DFT-LDA gives a 2D sheet of molybdenum tungsten selenide (MoW3Se8) an electron affinity (EA) of 3.8 eV. DFT (PBEsol) predicts that the (0 0 1) facet of rock-salt yttrium nitride in #225 (film thickness 4.9 Å) has an electron affinity (EA) of 2.4 eV. r²SCAN+D4 predicts that the (11-20) surface of Hg3Zn2SeTe4 in R3m (4.4 Å film) has an electron affinity (EA) of 3.4 eV. DFT (PBE) predicts that the (1 0 0) facet of orthorhombic Ga3PAs2 in #44 (film thickness 7.9 Å) has an electron affinity (EA) of 3.9 eV. r2SCAN meta-GGA gives the (110) surface of BaWO4 in I41/amd (8.5 Å film) an electron affinity (EA) of 2.6 eV. revPBE gives the (11-20) facet of trigonal gold yttrium sulfide (AuYS2) in #156 (film thickness 4.4 Å) an electron affinity (EA) of 3.1 eV. DFT-LDA gives the (110) surface of rock-salt SnTe in Fm-3m (9.0 Å film) an electron affinity (EA) of 4.1 eV. When SnTe (cubic, Fm-3m) is measured, the electron affinity is 4.5 eV (298 K). PBE+D3 predicts that the (0 0 1) facet of rock-salt rubidium fluoride (film thickness 17.2 Å) has an electron affinity (EA) of 0.8 eV. DFT (PBEsol) predicts that a 2D sheet of rhombohedral chromium tribromide (N = 2 layers) has an electron affinity (EA) of 4.8 eV. r2SCAN meta-GGA predicts that the (0 0 1) facet of monoclinic LiNbO3 (lithium niobate) in #15 (film thickness 9.8 Å) has an electron affinity (EA) of 3.3 eV. Experimentally, LiNbO3 (R3c) has an electron affinity of 1.5 eV. rVV10 predicts that a 2D sheet of monoclinic Th2SeS5 in #6 (1-layer slab) (remark: doubtful) has an electron affinity (EA) of 4.8 eV. HSE06 hybrid DFT predicts that a sheet of Hf2ZrPtS8 has an electron affinity (EA) of 5.1 eV. HSE06@PBE gives the (1 0 0) facet of orthorhombic IrSbS in #31 (film thickness 3.8 Å) an electron affinity (EA) of 4.5 eV. DFT (PBEsol) predicts that the (11-20) surface of PbZnSSe in P3m1 (7.9 Å film) (remark: doubtful: the cells may differ in a second way, such as a distortion that only some of them made, so their differences needn't come from the stated change) has an electron affinity (EA) of 3.9 eV. DFT (PBE) gives a thin (11-20)-oriented layer of gallium aluminum antimonide (GaAl2Sb3) (~9 Å slab cut parallel to the {110} planes of the cubic parent structure) an electron affinity (EA) of 4.1 eV. DFT (PBEsol) predicts that a thin (010)-oriented layer of PbTe (lead telluride) (thickness of about 8 Å, with substitution of the outermost Te by S) has an electron affinity (EA) of 4.3 eV. HSE06@PBE predicts that a 2D sheet of rhombohedral BiSbTe3 in #160 (N = 3 layers) (remark: doubtful) has an electron affinity (EA) of 4.3 eV. rev-vdW-DF2 predicts that a 2D sheet of rhombohedral PbSb2Te4 in #166 (N = 2 layers) has an electron affinity (EA) of 4.6 eV. PW91 predicts that the (11-20) facet of trigonal InGa2PAs2 in #156 (film thickness 6.1 Å) has an electron affinity (EA) of 4.7 eV. DFT (PBE) gives the (11-20) surface of PbAl2HfO6 in P-3m1 (3.5 Å film) an electron affinity (EA) of 2.6 eV. DFT (PBE) gives the (100) surface of InAl2P3 in Cmc21 (6.0 Å film) an electron affinity (EA) of 4.5 eV. HSE06 hybrid DFT gives a neutral Ga-site vacancy (V_Ga) in a sheet of GaSe (gallium selenide) (calculated in a cell of 32 atoms) (remark: doubtful) an electron affinity (EA) of 5.7 eV. DFT (PBE) predicts that the (110) surface of chalcopyrite CdGeAs2 in I-42d (8.4 Å film) has an electron affinity (EA) of 4.3 eV. PBE+D3(BJ) predicts that a sheet of HfSSe in P3m1 (1 layer) has an electron affinity (EA) of 5.0 eV.